Q: What does r²SCAN give for SnGe2O4 (space group P4_2/mbc)?
A: The static dielectric constant κ is 12.9.

Q: What does r²SCAN give for Ba2MgF6 (space group I4/mmm)?
A: The static dielectric constant κ is 12.5.

Q: What does r2SCAN+U and HSE06 give for Ba2FeScO5 (space group P2_1/m)?
A: The static dielectric constant κ is 20.2.

Q: What does r2SCAN+U and HSE06 give for Mn3SnO8 (space group P6_3mc)?
A: The static dielectric constant κ is 12.9.

Q: What does r2SCAN+U+rVV10 and HSE06 give for CrSiF6·4H2O (space group P2_1/c)?
A: The static dielectric constant κ is 5.1.

Q: What does r²SCAN give for CsBrF4 (space group Immm)?
A: The static dielectric constant κ is 6.7.

In experiments on Zn2SiO4 (willemite, R-3), the static permittivity is 6.6 (ceramic, at microwave frequency).
Q: What does r²SCAN give for Zn2SiO4 (space group Pbca)?
A: The static dielectric constant κ is 8.1.

In the lab, PbTiO3 (P4mm) shows a static permittivity of 200 (ceramic, approximate).
Task: estimate the r²SCAN result for macedonite (PbTiO3).
Answer: static dielectric constant κ 40.1

Q: What does r2SCAN and r2SCAN+rVV10 give for CuBe2GaTe4 (space group I-42m)?
A: The static dielectric constant κ is 10.2.

Task: estimate the r²SCAN result for buetschliite (K2Ca(CO3)2).
Answer: static dielectric constant κ 6.5

Q: What does r²SCAN give for α-Li3AlH6?
A: The static dielectric constant κ is 9.0.

Q: What does r²SCAN give for LaInF6 (space group Fm-3m) (remark: has imaginary modes)?
A: The static dielectric constant κ is 6.0.

Q: What does r²SCAN give for Mg3TeO6 (space group R3)?
A: The static dielectric constant κ is 9.0.

Task: estimate the r2SCAN and r2SCAN+rVV10 result for TaOI2 (space group C2/m).
Answer: static dielectric constant κ 20.2

Task: estimate the r²SCAN result for Ca2OTe (space group P4/nmm).
Answer: static dielectric constant κ 13.3

Task: estimate the r2SCAN+U and HSE06 result for SnVO4 (space group I4_1md).
Answer: static dielectric constant κ 143.0

Q: What does r²SCAN give for Hf2Pd2GaSb (space group I-42d)?
A: The static dielectric constant κ is 21.9.

Q: What does r2SCAN and r2SCAN+rVV10 give for CsAuTe (space group Pmma)?
A: The static dielectric constant κ is 8.2.

Q: What does r2SCAN+U give for La2CoAlO6 (space group R-3)?
A: The static dielectric constant κ is 24.0.

Task: estimate the r²SCAN result for SrGeOSe2 (space group P2_12_12_1).
Answer: static dielectric constant κ 10.1

Q: What does r2SCAN and HSE06 give for ZnNiCr4S8 (space group F-43m)?
A: The static dielectric constant κ is 11.4.

Task: estimate the r²SCAN result for Mg3PtO2(BO3)2 (space group C2/m).
Answer: static dielectric constant κ 8.0

Experiment gives CaGeO3 (perovskite, Pnma) a static permittivity of 25 (approximate, decompressed high-pressure phase, infrared reflectivity).
Task: estimate the r²SCAN result for tetragonal garnet CaGeO3.
Answer: static dielectric constant κ 10.2

Q: What does r²SCAN give for Sr5CaO6 (space group C2/m)?
A: The static dielectric constant κ is 17.8.